First-principles data

Q: What does PBEsol at r2SCAN's lattice give for N on O's site next to N on O's site in InGaZnO4 (P2/m) (Ga and Zn ordered in rows, charge +1, Ci but nearly C2h symmetry, local vibrational mode: the 3rd highest of 3 found about its light atoms) (remark: its lab check passed, but had no case like this; the defect has a further local mode, which wasn't calculated)?
A: The harmonic wavenumber is 722 cm-1.

Q: What does transition-state theory on r2SCAN+rVV10 give for tetrakis(dimethylamido)hafnium adsorbed on a full inhibitor layer of dichlorodimethylsilane (bound by SiMe2Cl2 + H* → SiC2H6Cl* + HCl; 2.8 per nm²) on amorphous SiO2 with 4.1 OH per nm² (1.45 nm² cell, gas at 10 Pa) (remark: not checked against measurements; one patch of a glass that a learned potential made; the slab has a lower form; with estimated vibrations)?
A: The log10 of the equilibrium fractional coverage by the intact molecule, ignoring reactions (250 °C) is -9.6.